With r2SCAN, from the elastic constants, we obtain for CrCoGe [P63/mmc] a longitudinal sound speed of a polycrystal of 5.55 km/s, a shear sound speed of a polycrystal of 2.81 km/s and a Debye temperature from the elastic constants of 398 K. Calculations on the magnesium boride MgB₄ [No. 62] with r2SCAN, from the elastic constants yield a longitudinal sound speed of a polycrystal of 11.33 km/s, a shear sound speed of a polycrystal of 6.88 km/s and a Debye temperature from the elastic constants of 1063 K. With r2SCAN, from the elastic constants, we obtain for CN [Pnnm] a longitudinal sound speed of a polycrystal of 15.35 km/s, a shear sound speed of a polycrystal of 9.98 km/s and a Debye temperature from the elastic constants of 1752 K. Calculations on wolframite-type MgWO₄ with r2SCAN+U, from the elastic constants yield a longitudinal sound speed of a polycrystal of 5.95 km/s, a shear sound speed of a polycrystal of 3.19 km/s and a Debye temperature from the elastic constants of 473 K. With r2SCAN+rVV10, from the elastic constants, we obtain for the zinc beryllium telluride ZnBe₂Te₃ [No. 9] a longitudinal sound speed of a polycrystal of 4.44 km/s, a shear sound speed of a polycrystal of 2.59 km/s and a Debye temperature from the elastic constants of 294 K. With r2SCAN+rVV10, from the elastic constants, we obtain for O12 Te3 W1 [No. 148] a longitudinal sound speed of a polycrystal of 6.21 km/s, a shear sound speed of a polycrystal of 4.15 km/s and a Debye temperature from the elastic constants of 571 K. Calculations on the indium vanadium oxide InV₃O₉ [No. 15] with r2SCAN+U, from the elastic constants yield a longitudinal sound speed of a polycrystal of 4.40 km/s, a shear sound speed of a polycrystal of 2.59 km/s and a Debye temperature from the elastic constants of 330 K. With r2SCAN+U, from the elastic constants, we obtain for the magnesium iron oxide Mg₃FeO₄ [No. 12] a longitudinal sound speed of a polycrystal of 8.73 km/s, a shear sound speed of a polycrystal of 5.20 km/s and a Debye temperature from the elastic constants of 806 K. With r2SCAN, from the elastic constants, we obtain for Ge1 Si7 [No. 215] a longitudinal sound speed of a polycrystal of 8.20 km/s, a shear sound speed of a polycrystal of 4.96 km/s and a Debye temperature from the elastic constants of 595 K. Calculations on the magnesium mercury telluride Mg₂HgTe₃ [No. 9] with r2SCAN+rVV10, from the elastic constants yield a longitudinal sound speed of a polycrystal of 3.32 km/s, a shear sound speed of a polycrystal of 1.59 km/s and a Debye temperature from the elastic constants of 163 K. With r2SCAN, from the elastic constants, we obtain for rutile GeO2 [P42/mnm] a longitudinal sound speed of a polycrystal of 8.50 km/s, a shear sound speed of a polycrystal of 4.89 km/s and a Debye temperature from the elastic constants of 755 K. In experiments on GeO2 (P42/mnm), the longitudinal speed of sound is 8.56 km/s (rutile, 298 K), the transverse speed of sound is 4.85 km/s (rutile, polycrystal) and the Debye temperature is 870 K (tetragonal). With r2SCAN, from the elastic constants, we obtain for the calcium aluminum nitride Ca₃AlN₃ [No. 14] a longitudinal sound speed of a polycrystal of 7.50 km/s, a shear sound speed of a polycrystal of 4.16 km/s and a Debye temperature from the elastic constants of 562 K.